NiTeO4 (space group Imma); r2SCAN+U+rVV10; nearest neighbours (Te–O): 1.88 Å; nearest neighbours (Ni–O): 1.99 Å
orthorhombic YbCu2 (space group No. 74); r²SCAN; nearest neighbours (Cu–Cu): 2.46 Å; nearest neighbours (Yb–Cu): 2.92 Å
HfFe4Ni15 (space group P4/mmm); r²SCAN; nearest neighbours (Ni–Ni): 2.47 Å; nearest neighbours (Fe–Ni): 2.48 Å; nearest neighbours (Hf–Ni): 2.52 Å
triclinic NaPH (space group No. 1); r²SCAN; nearest neighbours (P–H): 1.44 Å; nearest neighbours (Na–H): 2.36 Å
monoclinic K6ICl5 (space group No. 12); r2SCAN+rVV10; nearest neighbours (K–Cl): 3.03 Å; nearest neighbours (K–I): 3.35 Å
tetragonal NbPd14Au (space group No. 123); r²SCAN; nearest neighbours (Nb–Pd): 2.72 Å; nearest neighbours (Pd–Pd): 2.75 Å; nearest neighbours (Pd–Au): 2.78 Å
MgPtZn2 (space group Pmmn); r²SCAN; nearest neighbours (Pt–Zn): 2.67 Å; nearest neighbours (Mg–Zn): 2.69 Å
hexagonal LaRhP (space group No. 194); r²SCAN; nearest neighbours (Rh–P): 2.38 Å; nearest neighbours (La–Rh): 3.18 Å
orthorhombic Rb2LiNbSe4 (space group No. 70); r2SCAN+rVV10; nearest neighbours (Nb–Se): 2.40 Å; nearest neighbours (Li–Se): 2.51 Å; nearest neighbours (Rb–Se): 3.58 Å
K3Na(BO3)2 (space group P-3m1); r²SCAN; nearest neighbours (B–O): 1.36 Å; nearest neighbours (Na–O): 2.43 Å; nearest neighbours (K–O): 2.69 Å
orthorhombic CaMg5Pt2 (space group No. 71); r²SCAN; nearest neighbours (Mg–Pt): 2.59 Å; nearest neighbours (Ca–Pt): 3.19 Å
triclinic Pr5Si2O8(SeO3)3F (space group No. 2); r²SCAN; nearest neighbours (Si–O): 1.62 Å; nearest neighbours (Se–O): 1.67 Å; nearest neighbours (Pr–F): 2.33 Å; nearest neighbours (Pr–O): 2.36 Å
ScHfZr2O (space group P4/mmm); r²SCAN; nearest neighbours (Sc–O): 2.18 Å; nearest neighbours (Zr–O): 2.30 Å; nearest neighbours (Hf–Zr): 3.17 Å
monoclinic Sc4GeBiSe2 (space group No. 10); r²SCAN; nearest neighbours (Sc–Ge): 2.73 Å; nearest neighbours (Sc–Se): 2.75 Å; nearest neighbours (Sc–Bi): 2.88 Å
Rb2HgGeO4 (space group I-4); r²SCAN; nearest neighbours (Ge–O): 1.77 Å; nearest neighbours (Hg–O): 2.24 Å; nearest neighbours (Rb–O): 2.74 Å
cubic LiHfCoSn (space group No. 216); r²SCAN; nearest neighbours (Hf–Co): 2.69 Å; nearest neighbours (Li–Hf): 2.69 Å; nearest neighbours (Li–Sn): 2.69 Å
monoclinic Ba6IrPd (space group No. 12); r2SCAN+rVV10; nearest neighbours (Ba–Ir): 3.04 Å; nearest neighbours (Ba–Pd): 3.15 Å
monoclinic RhIrZn2 (space group No. 8); r²SCAN; nearest neighbours (Rh–Zn): 2.58 Å; nearest neighbours (Ir–Zn): 2.59 Å
trigonal Sr6RhCu (space group No. 163); r²SCAN; nearest neighbours (Sr–Rh): 2.95 Å; nearest neighbours (Sr–Cu): 3.11 Å
trigonal Nb4V2Mo3 (space group No. 164); r²SCAN; nearest neighbours (V–Mo): 2.66 Å; nearest neighbours (Nb–Mo): 2.73 Å
monoclinic C8H20N2O10 (space group No. 14); r2SCAN+rVV10; nearest neighbours (H–O): 0.98 Å; nearest neighbours (H–N): 1.04 Å; nearest neighbours (C–H): 1.09 Å; nearest neighbours (C–O): 1.23 Å
rhombohedral Rb2HgHfI6 (space group No. 148); r2SCAN+rVV10; nearest neighbours (Hf–I): 2.85 Å; nearest neighbours (Hg–I): 3.56 Å; nearest neighbours (Rb–I): 3.79 Å
SrMgF4 (space group P21/c); r²SCAN; nearest neighbours (Mg–F): 1.90 Å; nearest neighbours (Sr–F): 2.33 Å
orthorhombic HfPtSb (space group No. 62); r²SCAN; nearest neighbours (Pt–Sb): 2.73 Å; nearest neighbours (Hf–Pt): 2.74 Å